Relaxed structures from a DFT study of O2 adsorbed on bare monoclinic WO3(001)

They can include metastable forms and reference structures, such as a clean host or a free molecule. Learned potentials proposed many of the starting structures, and made any amorphous part.

A slab (O98W32, net moment 2 μB), relaxed in r2SCAN+rVV10 with the first 64 atoms held:
130
Lattice="10.4162 0 0 -0.0416 10.4161 0 0 0 33" pbc="T T F"
O 4.424 1.112 5
O 9.318 1.441 5.007
O 9.612 6.32 5
O 4.089 6.649 5.007
W 4.149 1.048 6.661
W 9.277 1.123 6.662
O 8.126 4.812 6.746
O 2.88 4.854 6.699
W 4.048 6.331 6.662
W 9.336 6.256 6.661
O 2.897 10.02 6.746
O 8.067 10.062 6.699
O 2.665 2.281 6.782
O 5.561 5.127 6.781
O 7.852 7.489 6.782
O 0.332 10.335 6.781
O 7.856 2.3 7.171
O 0.109 2.528 7.24
O 5.28 2.561 7.194
O 0.368 5.108 7.168
O 2.628 7.508 7.171
O 5.297 7.737 7.24
O 0.051 7.769 7.194
O 5.555 10.316 7.168
W 1.564 3.659 7.407
W 6.673 3.763 7.408
W 6.751 8.867 7.407
W 1.444 8.971 7.408
O 9.296 0.739 8.964
O 3.805 1.02 8.976
O 4.067 5.947 8.964
O 8.992 6.228 8.976
O 1.916 3.687 9.095
O 6.723 4.072 9.104
O 7.103 8.895 9.095
O 1.494 9.28 9.104
W 4.215 0.994 10.665
W 9.344 1.102 10.664
O 0.459 2.131 10.727
O 5.624 2.179 10.667
O 8.207 2.538 10.728
O 0.05 4.708 10.725
W 9.402 6.202 10.665
W 4.115 6.31 10.664
O 5.646 7.339 10.727
O 0.395 7.387 10.667
O 2.978 7.746 10.728
O 5.237 9.916 10.725
O 3.039 2.491 11.233
O 5.211 4.751 11.222
O 2.626 5.152 11.223
O 8.226 7.699 11.233
O -0.018 9.959 11.222
O 7.813 10.36 11.223
W 1.601 3.622 11.293
W 6.707 3.693 11.293
O 7.883 5.107 11.284
W 6.788 8.83 11.293
W 1.478 8.902 11.293
O 2.654 10.315 11.284
O 4.554 1.029 12.857
O 9.432 1.367 12.868
O 9.741 6.237 12.857
O 4.203 6.575 12.868
O 6.737 3.254 12.977
O 1.205 3.588 12.988
O 1.509 8.462 12.977
O 6.391 8.797 12.988
W 9.463 0.922 14.551
W 4.156 0.987 14.553
O 2.727 2.133 14.622
O 3.064 4.72 14.556
O 8.322 4.672 14.611
O 5.741 5.085 14.625
W 4.234 6.13 14.551
W 9.342 6.195 14.551
O 7.911 7.339 14.616
O 3.093 9.882 14.616
O 8.253 9.927 14.556
O 0.513 10.294 14.625
O 7.97 2.087 15.114
O 5.299 2.491 15.128
O 0.488 5.127 15.111
O 2.74 7.295 15.113
O 0.066 7.7 15.123
O 5.677 10.334 15.114
O 0.134 2.443 15.181
W 6.822 3.515 15.181
W 1.54 3.621 15.18
O 5.32 7.651 15.183
W 1.59 8.722 15.18
W 6.728 8.827 15.18
O 9.45 0.546 16.735
O 4.217 5.754 16.735
O 9.033 6.127 16.748
O 3.851 0.919 16.752
O 1.945 3.611 16.872
O 6.887 3.889 16.879
O 7.144 8.807 16.869
O 1.644 9.085 16.881
W 9.505 0.855 18.432
W 4.205 0.956 18.441
W 4.273 6.063 18.432
W 9.381 6.162 18.438
O 5.657 2.095 18.567
O 0.416 7.292 18.61
O 5.664 7.261 18.65
O 0.477 2.055 18.651
O 8.32 2.321 18.675
O 0.153 4.712 18.693
O 3.087 7.527 18.674
O 5.348 9.913 18.655
O 3.094 2.347 19.037
O 5.374 4.693 19.057
O 2.813 5.024 19.107
O 8.279 7.543 19.064
O 0.143 9.901 19.062
O 2.821 10.183 19.128
O 8 10.229 19.101
W 6.897 3.493 19.169
W 1.617 3.57 19.181
O 8.058 4.976 19.157
W 1.669 8.704 19.177
W 6.801 8.779 19.176
O 6.832 3.162 20.823
O 1.356 3.487 20.846
O 1.632 8.396 20.835
O 6.514 8.722 20.838
O 4.683 0.948 21.114
O 4.16 1.728 21.868

A slab (O98W32, net moment 2 μB), relaxed in r2SCAN+rVV10 with the first 64 atoms held:
130
Lattice="10.4162 0 0 -0.0416 10.4161 0 0 0 33" pbc="T T F"
O 4.424 1.112 5
O 9.318 1.441 5.007
O 9.612 6.32 5
O 4.089 6.649 5.007
W 4.149 1.048 6.661
W 9.277 1.123 6.662
O 8.126 4.812 6.746
O 2.88 4.854 6.699
W 4.048 6.331 6.662
W 9.336 6.256 6.661
O 2.897 10.02 6.746
O 8.067 10.062 6.699
O 2.665 2.281 6.782
O 5.561 5.127 6.781
O 7.852 7.489 6.782
O 0.332 10.335 6.781
O 7.856 2.3 7.171
O 0.109 2.528 7.24
O 5.28 2.561 7.194
O 0.368 5.108 7.168
O 2.628 7.508 7.171
O 5.297 7.737 7.24
O 0.051 7.769 7.194
O 5.555 10.316 7.168
W 1.564 3.659 7.407
W 6.673 3.763 7.408
W 6.751 8.867 7.407
W 1.444 8.971 7.408
O 9.296 0.739 8.964
O 3.805 1.02 8.976
O 4.067 5.947 8.964
O 8.992 6.228 8.976
O 1.916 3.687 9.095
O 6.723 4.072 9.104
O 7.103 8.895 9.095
O 1.494 9.28 9.104
W 4.215 0.994 10.665
W 9.344 1.102 10.664
O 0.459 2.131 10.727
O 5.624 2.179 10.667
O 8.207 2.538 10.728
O 0.05 4.708 10.725
W 9.402 6.202 10.665
W 4.115 6.31 10.664
O 5.646 7.339 10.727
O 0.395 7.387 10.667
O 2.978 7.746 10.728
O 5.237 9.916 10.725
O 3.039 2.491 11.233
O 5.211 4.751 11.222
O 2.626 5.152 11.223
O 8.226 7.699 11.233
O -0.018 9.959 11.222
O 7.813 10.36 11.223
W 1.601 3.622 11.293
W 6.707 3.693 11.293
O 7.883 5.107 11.284
W 6.788 8.83 11.293
W 1.478 8.902 11.293
O 2.654 10.315 11.284
O 4.554 1.029 12.857
O 9.432 1.367 12.868
O 9.741 6.237 12.857
O 4.203 6.575 12.868
O 6.739 3.254 12.977
O 1.203 3.59 12.988
O 1.51 8.463 12.977
O 6.391 8.797 12.988
W 9.463 0.922 14.551
W 4.154 0.99 14.551
O 2.723 2.132 14.613
O 3.065 4.72 14.555
O 8.322 4.676 14.62
O 5.742 5.085 14.625
W 4.235 6.13 14.551
W 9.342 6.198 14.553
O 7.914 7.343 14.619
O 3.093 9.882 14.614
O 8.251 9.929 14.555
O 0.512 10.293 14.626
O 7.97 2.087 15.114
O 5.295 2.492 15.121
O 0.488 5.126 15.117
O 2.742 7.295 15.115
O 0.07 7.7 15.125
O 5.673 10.336 15.113
O 0.133 2.443 15.183
W 6.821 3.514 15.182
W 1.54 3.62 15.179
O 5.321 7.651 15.182
W 1.595 8.723 15.182
W 6.726 8.831 15.18
O 9.446 0.543 16.735
O 3.842 0.928 16.749
O 4.222 5.753 16.735
O 9.037 6.14 16.752
O 1.959 3.598 16.867
O 6.873 3.875 16.882
O 7.134 8.82 16.87
O 1.657 9.093 16.881
W 9.506 0.851 18.432
W 4.189 0.959 18.439
W 4.279 6.061 18.432
W 9.388 6.17 18.442
O 0.477 2.052 18.645
O 5.643 2.087 18.617
O 0.159 4.704 18.64
O 0.427 7.3 18.584
O 5.664 7.266 18.645
O 8.317 2.317 18.677
O 3.092 7.528 18.681
O 5.339 9.924 18.685
O 8.276 7.555 19.04
O 3.088 2.338 19.066
O 5.375 4.695 19.065
O 2.812 5.021 19.099
O 8.053 4.974 19.127
O 0.147 9.9 19.059
O 8.001 10.232 19.108
W 6.902 3.492 19.178
W 1.609 3.577 19.169
W 1.672 8.699 19.177
W 6.8 8.783 19.179
O 2.83 10.185 19.155
O 6.869 3.192 20.838
O 1.312 3.524 20.83
O 1.615 8.377 20.832
O 6.53 8.701 20.842
O 9.875 6.14 21.119
O 9.34 5.365 21.871

A slab (O98W32, net moment 2 μB), relaxed in r2SCAN+rVV10 with the first 64 atoms held:
130
Lattice="10.4162 0 0 -0.0416 10.4161 0 0 0 33" pbc="T T F"
O 4.424 1.112 5
O 9.318 1.441 5.007
O 9.612 6.32 5
O 4.089 6.649 5.007
W 4.149 1.048 6.661
W 9.277 1.123 6.662
O 8.126 4.812 6.746
O 2.88 4.854 6.699
W 4.048 6.331 6.662
W 9.336 6.256 6.661
O 2.897 10.02 6.746
O 8.067 10.062 6.699
O 2.665 2.281 6.782
O 5.561 5.127 6.781
O 7.852 7.489 6.782
O 0.332 10.335 6.781
O 7.856 2.3 7.171
O 0.109 2.528 7.24
O 5.28 2.561 7.194
O 0.368 5.108 7.168
O 2.628 7.508 7.171
O 5.297 7.737 7.24
O 0.051 7.769 7.194
O 5.555 10.316 7.168
W 1.564 3.659 7.407
W 6.673 3.763 7.408
W 6.751 8.867 7.407
W 1.444 8.971 7.408
O 9.296 0.739 8.964
O 3.805 1.02 8.976
O 4.067 5.947 8.964
O 8.992 6.228 8.976
O 1.916 3.687 9.095
O 6.723 4.072 9.104
O 7.103 8.895 9.095
O 1.494 9.28 9.104
W 4.215 0.994 10.665
W 9.344 1.102 10.664
O 0.459 2.131 10.727
O 5.624 2.179 10.667
O 8.207 2.538 10.728
O 0.05 4.708 10.725
W 9.402 6.202 10.665
W 4.115 6.31 10.664
O 5.646 7.339 10.727
O 0.395 7.387 10.667
O 2.978 7.746 10.728
O 5.237 9.916 10.725
O 3.039 2.491 11.233
O 5.211 4.751 11.222
O 2.626 5.152 11.223
O 8.226 7.699 11.233
O -0.018 9.959 11.222
O 7.813 10.36 11.223
W 1.601 3.622 11.293
W 6.707 3.693 11.293
O 7.883 5.107 11.284
W 6.788 8.83 11.293
W 1.478 8.902 11.293
O 2.654 10.315 11.284
O 4.554 1.029 12.857
O 9.432 1.367 12.868
O 9.741 6.237 12.857
O 4.203 6.575 12.868
O 6.738 3.255 12.977
O 1.205 3.588 12.988
O 1.508 8.463 12.977
O 6.393 8.794 12.988
W 9.462 0.922 14.551
W 4.155 0.987 14.551
O 2.724 2.132 14.618
O 3.067 4.718 14.557
O 8.323 4.675 14.62
O 5.742 5.087 14.628
W 4.233 6.131 14.551
W 9.345 6.195 14.554
O 7.915 7.34 14.628
O 3.092 9.881 14.611
O 8.252 9.927 14.555
O 0.512 10.295 14.628
O 7.968 2.087 15.112
O 5.295 2.493 15.121
O 0.493 5.127 15.108
O 2.74 7.295 15.112
O 0.069 7.701 15.126
O 5.676 10.336 15.108
O 0.132 2.445 15.183
W 6.819 3.515 15.181
W 1.541 3.619 15.18
O 5.32 7.652 15.182
W 1.593 8.724 15.182
W 6.727 8.829 15.18
O 9.443 0.547 16.735
O 3.848 0.919 16.742
O 4.215 5.758 16.738
O 9.059 6.124 16.76
O 1.951 3.605 16.871
O 6.874 3.875 16.881
O 7.13 8.821 16.871
O 1.656 9.092 16.881
W 9.502 0.857 18.431
W 4.196 0.955 18.431
W 4.273 6.063 18.436
W 9.39 6.167 18.454
O 0.482 2.051 18.643
O 5.653 2.079 18.606
O 0.431 7.299 18.598
O 8.322 2.323 18.678
O 0.158 4.706 18.69
O 5.663 7.26 18.654
O 3.092 7.532 18.684
O 5.337 9.918 18.687
O 3.103 2.342 19.05
O 8.277 7.559 19.03
O 5.369 4.689 19.06
O 2.81 5.024 19.109
O 8.044 4.978 19.127
O 0.145 9.903 19.058
O 2.829 10.192 19.149
O 7.999 10.234 19.105
W 6.896 3.495 19.176
W 1.616 3.567 19.178
W 1.671 8.707 19.177
W 6.801 8.781 19.18
O 6.858 3.188 20.835
O 1.345 3.48 20.842
O 1.62 8.397 20.835
O 6.538 8.701 20.844
O 9.709 6.244 21.169
O 0.265 5.979 21.829

A slab (O98W32, net moment 2 μB), relaxed in r2SCAN+rVV10 with the first 64 atoms held:
130
Lattice="10.4162 0 0 -0.0416 10.4161 0 0 0 33" pbc="T T F"
O 4.424 1.112 5
O 9.318 1.441 5.007
O 9.612 6.32 5
O 4.089 6.649 5.007
W 4.149 1.048 6.661
W 9.277 1.123 6.662
O 8.126 4.812 6.746
O 2.88 4.854 6.699
W 4.048 6.331 6.662
W 9.336 6.256 6.661
O 2.897 10.02 6.746
O 8.067 10.062 6.699
O 2.665 2.281 6.782
O 5.561 5.127 6.781
O 7.852 7.489 6.782
O 0.332 10.335 6.781
O 7.856 2.3 7.171
O 0.109 2.528 7.24
O 5.28 2.561 7.194
O 0.368 5.108 7.168
O 2.628 7.508 7.171
O 5.297 7.737 7.24
O 0.051 7.769 7.194
O 5.555 10.316 7.168
W 1.564 3.659 7.407
W 6.673 3.763 7.408
W 6.751 8.867 7.407
W 1.444 8.971 7.408
O 9.296 0.739 8.964
O 3.805 1.02 8.976
O 4.067 5.947 8.964
O 8.992 6.228 8.976
O 1.916 3.687 9.095
O 6.723 4.072 9.104
O 7.103 8.895 9.095
O 1.494 9.28 9.104
W 4.215 0.994 10.665
W 9.344 1.102 10.664
O 0.459 2.131 10.727
O 5.624 2.179 10.667
O 8.207 2.538 10.728
O 0.05 4.708 10.725
W 9.402 6.202 10.665
W 4.115 6.31 10.664
O 5.646 7.339 10.727
O 0.395 7.387 10.667
O 2.978 7.746 10.728
O 5.237 9.916 10.725
O 3.039 2.491 11.233
O 5.211 4.751 11.222
O 2.626 5.152 11.223
O 8.226 7.699 11.233
O -0.018 9.959 11.222
O 7.813 10.36 11.223
W 1.601 3.622 11.293
W 6.707 3.693 11.293
O 7.883 5.107 11.284
W 6.788 8.83 11.293
W 1.478 8.902 11.293
O 2.654 10.315 11.284
O 4.554 1.029 12.857
O 9.432 1.367 12.868
O 9.741 6.237 12.857
O 4.203 6.575 12.868
O 6.737 3.253 12.977
O 1.204 3.591 12.988
O 1.509 8.462 12.977
O 6.391 8.799 12.988
W 9.463 0.923 14.55
W 4.152 0.99 14.551
O 2.724 2.135 14.614
O 3.063 4.723 14.562
O 8.32 4.673 14.612
O 5.741 5.086 14.627
W 4.235 6.132 14.553
W 9.339 6.197 14.551
O 7.911 7.342 14.615
O 3.091 9.884 14.614
O 8.252 9.928 14.557
O 0.511 10.294 14.622
O 7.968 2.085 15.113
O 5.295 2.493 15.125
O 0.485 5.127 15.116
O 2.742 7.298 15.118
O 0.067 7.699 15.124
O 5.673 10.337 15.114
O 0.131 2.444 15.178
W 6.821 3.514 15.181
W 1.538 3.622 15.18
O 5.321 7.653 15.182
W 1.59 8.723 15.18
W 6.727 8.833 15.18
O 9.453 0.547 16.741
O 3.84 0.927 16.744
O 4.227 5.76 16.741
O 9.024 6.132 16.744
O 1.943 3.596 16.87
O 6.887 3.878 16.881
O 7.141 8.819 16.869
O 1.642 9.099 16.878
W 9.505 0.85 18.439
W 4.191 0.964 18.433
W 4.279 6.068 18.44
W 9.377 6.17 18.433
O 5.65 2.083 18.601
O 0.416 7.294 18.595
O 5.672 7.27 18.63
O 3.082 7.537 18.628
O 0.476 2.053 18.665
O 8.319 2.315 18.683
O 0.148 4.713 18.684
O 5.34 9.924 18.683
O 5.38 4.686 19.04
O 3.093 2.341 19.058
O 2.806 5.019 19.074
O 8.278 7.546 19.059
O 0.149 9.899 19.069
O 2.832 10.186 19.15
O 8.004 10.226 19.108
W 6.901 3.495 19.178
W 1.606 3.577 19.179
O 8.06 4.976 19.154
W 1.677 8.701 19.166
W 6.793 8.783 19.178
O 6.84 3.183 20.835
O 1.353 3.523 20.846
O 1.653 8.357 20.819
O 6.515 8.703 20.84
O 4.286 6.512 21.119
O 3.549 5.931 21.874

A slab (O98W32, net moment 2 μB), relaxed in r2SCAN+rVV10 with the first 64 atoms held:
130
Lattice="10.4162 0 0 -0.0416 10.4161 0 0 0 33" pbc="T T F"
O 4.424 1.112 5
O 9.318 1.441 5.007
O 9.612 6.32 5
O 4.089 6.649 5.007
W 4.149 1.048 6.661
W 9.277 1.123 6.662
O 8.126 4.812 6.746
O 2.88 4.854 6.699
W 4.048 6.331 6.662
W 9.336 6.256 6.661
O 2.897 10.02 6.746
O 8.067 10.062 6.699
O 2.665 2.281 6.782
O 5.561 5.127 6.781
O 7.852 7.489 6.782
O 0.332 10.335 6.781
O 7.856 2.3 7.171
O 0.109 2.528 7.24
O 5.28 2.561 7.194
O 0.368 5.108 7.168
O 2.628 7.508 7.171
O 5.297 7.737 7.24
O 0.051 7.769 7.194
O 5.555 10.316 7.168
W 1.564 3.659 7.407
W 6.673 3.763 7.408
W 6.751 8.867 7.407
W 1.444 8.971 7.408
O 9.296 0.739 8.964
O 3.805 1.02 8.976
O 4.067 5.947 8.964
O 8.992 6.228 8.976
O 1.916 3.687 9.095
O 6.723 4.072 9.104
O 7.103 8.895 9.095
O 1.494 9.28 9.104
W 4.215 0.994 10.665
W 9.344 1.102 10.664
O 0.459 2.131 10.727
O 5.624 2.179 10.667
O 8.207 2.538 10.728
O 0.05 4.708 10.725
W 9.402 6.202 10.665
W 4.115 6.31 10.664
O 5.646 7.339 10.727
O 0.395 7.387 10.667
O 2.978 7.746 10.728
O 5.237 9.916 10.725
O 3.039 2.491 11.233
O 5.211 4.751 11.222
O 2.626 5.152 11.223
O 8.226 7.699 11.233
O -0.018 9.959 11.222
O 7.813 10.36 11.223
W 1.601 3.622 11.293
W 6.707 3.693 11.293
O 7.883 5.107 11.284
W 6.788 8.83 11.293
W 1.478 8.902 11.293
O 2.654 10.315 11.284
O 4.554 1.029 12.857
O 9.432 1.367 12.868
O 9.741 6.237 12.857
O 4.203 6.575 12.868
O 6.737 3.254 12.977
O 1.204 3.591 12.988
O 1.509 8.462 12.977
O 6.391 8.798 12.988
W 9.463 0.923 14.55
W 4.152 0.989 14.551
O 2.724 2.135 14.614
O 3.063 4.723 14.562
O 8.32 4.673 14.612
O 5.74 5.086 14.627
W 4.235 6.133 14.553
W 9.339 6.196 14.551
O 7.911 7.342 14.616
O 3.091 9.883 14.613
O 8.252 9.928 14.557
O 0.512 10.294 14.622
O 7.968 2.085 15.112
O 5.295 2.493 15.126
O 0.485 5.127 15.116
O 2.741 7.298 15.117
O 0.067 7.699 15.124
O 5.674 10.337 15.114
O 0.131 2.444 15.178
W 6.821 3.514 15.181
W 1.538 3.622 15.18
O 5.321 7.654 15.182
W 1.59 8.723 15.18
W 6.728 8.832 15.18
O 9.452 0.548 16.74
O 3.841 0.925 16.744
O 4.226 5.761 16.742
O 9.024 6.13 16.744
O 1.943 3.596 16.87
O 6.887 3.877 16.881
O 7.141 8.819 16.87
O 1.642 9.099 16.878
W 9.505 0.851 18.438
W 4.192 0.962 18.433
W 4.279 6.069 18.44
W 9.377 6.168 18.432
O 5.65 2.081 18.601
O 0.417 7.292 18.595
O 5.673 7.269 18.629
O 3.083 7.538 18.631
O 0.477 2.052 18.664
O 8.319 2.316 18.683
O 0.148 4.711 18.684
O 5.34 9.922 18.684
O 5.379 4.685 19.04
O 3.094 2.34 19.057
O 2.805 5.019 19.075
O 8.28 7.546 19.058
O 0.148 9.899 19.067
O 2.831 10.186 19.15
O 8.003 10.227 19.108
W 6.9 3.495 19.178
W 1.608 3.576 19.179
O 8.059 4.976 19.153
W 1.675 8.701 19.166
W 6.795 8.782 19.178
O 6.84 3.184 20.835
O 1.354 3.521 20.846
O 1.648 8.359 20.819
O 6.517 8.701 20.84
O 4.293 6.513 21.12
O 3.542 5.949 21.874
